Calculated properties

- LaAlPAs in Cm: WC (remark: doubtful: it includes the strain energy of another functional's geometry) formation energy -0.77 eV/atom
- orthorhombic MoW3S8 in Imm2, No. 44, -3% biaxial strain in the (010) plane, other dimensions held: DFT-LDA (remark: doubtful) mean electron effective mass 0.46 m_e